F8HfSn2 (space group C2/m, #12), (001) in-plane biaxial strain of +1.5%, no out-of-plane cell relaxation by LDA => theoretical smallest direct gap 4.035 eV
S4Se6Sn4Zr (space group P3m1, #156) by HSE06+D3(BJ) => theoretical smallest direct gap 1.596 eV, median energy of the optical transitions 5.373 eV